Computed values

ZnMgS2 (space group Pna2_1), carriers: electrons / a model fitted to full electron-phonon transport (PBEsol, on bands fitted to HSE06's) / peak directionally averaged thermoelectric power factor for electrons, predicted by a model fit to full matrix elements: 3.7 μW/(cm K²)
Sn7Ti3O20 (space group Cmmm) / r2SCAN+rVV10 / magnetic moment: 0.00 μ_B/atom
In2PbTe2Se2 (space group Cccm), (023) surface / r2SCAN+rVV10 / surface energy: 0.34 J m-2
Zn2HfO4 (space group C2/m) / r2SCAN0 / ε(0): 13.4
ReSrN3 (space group C2/c) / an optimally tuned hybrid with spin-orbit coupling / calculated Eg: 3.18 eV
vanadium antimonate (VSbO4) (space group Pbcn), start: r²SCAN / G0W0@r2SCAN / lowest direct QP gap from one-shot GW starting from r2SCAN: 3.63 eV / energy of the minimum direct gap above Eg in r²SCAN-based G₀W₀: 0.00 eV
HgMg3Te4 (space group P-43m) / HSE / lattice contribution to the a-axis thermal conductivity at 300 K (HSE06 + BTE): 3.01 W m⁻¹ K⁻¹ / lattice thermal conductivity κb at 300 K from HSE06 BTE calculations: 3.01 W m⁻¹ K⁻¹ / c-axis lattice thermal conductivity at 300 K from the Boltzmann transport equation with HSE06: 3.01 W m⁻¹ K⁻¹ / phonon MFP at 50% of cumulative κL at 300 K from the HSE06 Boltzmann transport equation: 48.9 nm / orientation-averaged phonon thermal conductivity at 300 K excluding phonon-isotope scattering (BTE with the HSE06 hybrid functional): 3.07 W m⁻¹ K⁻¹ / four-phonon scattering rate normalized to the total rate for heat-carrying phonons at 300 K (BTE at the HSE06 level): 22.6 %
Ti5Bi4Sr2O18 (space group P1) / r2SCAN+rVV10 / atomic volume: 12.5 Å3/atom
Li7W5O16 (space group Cm) / r²SCAN (remark: the magnetic order is undecided) / magnetic moment: 0.04 μ_B/atom
Ti2VC3 (space group Immm) / anisotropic Eliashberg theory in r2SCAN / anisotropic Eliashberg Tc (r2SCAN, with any spin-orbit correction): 4.8 K
GaAuTe2 (space group Ibam), bands: hse06, direction: fastest, kelvin: 300, field: 100, length: 50, deformation: 0.74 / ensemble Monte Carlo (on r2SCAN's valleys corrected by HSE06, with an input set by hand) (remark: with an input chosen by hand) / peak drift velocity vp of electrons: 0.98 10⁷ cm/s / field required for 90% of maximum electron velocity: 8.2 kV/cm / field Ep at the maximum of the electron velocity-field characteristic: 12 kV/cm / (v_peak − vd(2E_peak))/v_peak for electrons: 23 % / mean electron velocity over the first 50 nm of travel (E = 100 kV/cm): 2.65 10⁷ cm/s / μe along the field (Monte Carlo): 1500 cm²/Vs
Zn4Se3S (space group P-43m), temperature: 600, bands: hse06, carriers: holes, doping: 19 / strained cells' stresses (r2SCAN+rVV10) / longitudinal modulus used as AMSET input: 112 GPa
Pd8Ge2Si (space group C2/m), (001) surface / r²SCAN / work function: 4.64 eV
chalcopyrite SnMgAs2 (space group I-42d) / r2SCAN+rVV10 / atomic volume: 27.4 Å3/atom
VHfO4 (space group P2/c), temperature: 300 / Boltzmann equation in r2SCAN+U / mean phonon Γ/ω at 300 K (r2SCAN+U BTE): 1.89 % / relative contribution of phonon coherences to the lattice thermal conductivity at 300 K (BTE, r2SCAN+U): 5.06 %
PdBaS2 (space group Cmcm) / r2SCAN+rVV10 / volumetric mass density: 5.05 g/cm^3 / energy relative to competing phases: 15 meV per atom / cohesion energy: 4.65 eV per atom